Simulation summary

* AlN$_{3}$Sc$_{2}$ (C2/m), applied [010]–[100] shear of +2.25%: PBEsol lowest ω$_{opt}$(Γ) (< 0 if imaginary) 140.7 cm⁻¹
* chalcopyrite GeSb$_{2}$Zn, under biaxial strain of -1.5% in the (001) plane: LDA volume 26.9 Å³ per atom
* Pb2ZnSSe2 (P-3m1), on the lattice of Pb2SnSSe2: r2SCAN average nearest-neighbour interatomic distance 2.963 Å, ⟨d⟩ from the Zn site to its 6 NNs 2.861 Å
* Al$_{2}$As$_{3}$Ga$_{2}$P (Fmm2), under biaxial strain of -0.75% in the (001) plane: PBEsol (remark: doubtful) static k value 12.9